In6AsSb5 [#38] by MACE-MPA-0 (machine-learned potential) (remark: doubtful: it relaxed to a cell whose proportions differ from the given one's by over 8%) -> lowest Γ-point phonon frequency excluding acoustic modes (imaginary reported as negative) 14.27 cm-1
ordered Cd0.6Hg0.4S [#44] by Stillinger-Weber (force field) -> lowest Γ-point phonon frequency excluding acoustic modes (imaginary reported as negative) 59.33 cm-1
Nb5V [#12] by DFT-PBEsol -> lowest Γ-point phonon frequency excluding acoustic modes (imaginary reported as negative) 118.3 cm-1
ZrTiAg [#107] by DFT-PBEsol -> lowest Γ-point phonon frequency excluding acoustic modes (imaginary reported as negative) 125.1 cm-1
Ba2PdSn6 [P-3m1] by PET-OMAD-S (machine-learned potential) -> lowest Γ-point phonon frequency excluding acoustic modes (imaginary reported as negative) 30.16 cm-1
MoInO4 [P21/c] by PET-OMat-S (machine-learned potential) -> lowest Γ-point phonon frequency excluding acoustic modes (imaginary reported as negative) 64.77 cm-1
Sc2Zr3N4 [P-3m1] by DFT-PBEsol -> lowest Γ-point phonon frequency excluding acoustic modes (imaginary reported as negative) 49.19 cm-1
ordered Ga0.6Al0.4As0.4Sb0.6 [#119] by MACE-MPA-0 (machine-learned potential) -> lowest Γ-point phonon frequency excluding acoustic modes (imaginary reported as negative) 47.93 cm-1
ordered CdS0.2Se0.4Te0.4 [#8] by DFT-PBEsol -> lowest Γ-point phonon frequency excluding acoustic modes (imaginary reported as negative) 31.27 cm-1
Rh4Pt5Zn [#123] by MACE-MPA-0 (machine-learned potential) -> lowest Γ-point phonon frequency excluding acoustic modes (imaginary reported as negative) 41.65 cm-1
BaAgGaGe2 [#119] by DFT (LDA) -> lowest Γ-point phonon frequency excluding acoustic modes (imaginary reported as negative) -30.22 cm-1
CaCdPH [P63mc] by PET-MAD-S 1.6 (machine-learned potential) -> lowest Γ-point phonon frequency excluding acoustic modes (imaginary reported as negative) 68.77 cm-1
In5N3As2 [#166] by PET-OMat-S (machine-learned potential) -> lowest Γ-point phonon frequency excluding acoustic modes (imaginary reported as negative) 47.70 cm-1
WTi2SiC4 [P3m1] by DFT-PBEsol -> lowest Γ-point phonon frequency excluding acoustic modes (imaginary reported as negative) 88.47 cm-1
Au6InSn3 [#36] by PET-OMat-S (machine-learned potential) -> lowest Γ-point phonon frequency excluding acoustic modes (imaginary reported as negative) 15.56 cm-1
Ti3CN2 [P4/nmm] by MACE-MPA-0 (machine-learned potential) -> lowest Γ-point phonon frequency excluding acoustic modes (imaginary reported as negative) 129.1 cm-1
FrNbF6 [#148] by DFT-r2SCAN -> lowest Γ-point phonon frequency excluding acoustic modes (imaginary reported as negative) 61.14 cm-1
AgIn2AsSe2 [I-4m2] by GAM -> lowest Γ-point phonon frequency excluding acoustic modes (imaginary reported as negative) 39.10 cm-1
Au2GaSn2 [#36] by PET-OMat-S (machine-learned potential) -> lowest Γ-point phonon frequency excluding acoustic modes (imaginary reported as negative) 18.61 cm-1
YInSe3 [#161] by DFT-PBEsol -> lowest Γ-point phonon frequency excluding acoustic modes (imaginary reported as negative) 52.42 cm-1
CoPt2Ni3 [P3m1] by EAM (force field) -> lowest Γ-point phonon frequency excluding acoustic modes (imaginary reported as negative) 43.35 cm-1
Zr3Ir2RhAl3 [#189] by MACE-MPA-0 (machine-learned potential) -> lowest Γ-point phonon frequency excluding acoustic modes (imaginary reported as negative) 94.04 cm-1
V3Mo3Sb2 [#155] by DFT-PBEsol -> lowest Γ-point phonon frequency excluding acoustic modes (imaginary reported as negative) 115.9 cm-1
SrLaAgIn [#216] by SevenNet-l3i5 (machine-learned potential) -> lowest Γ-point phonon frequency excluding acoustic modes (imaginary reported as negative) 44.88 cm-1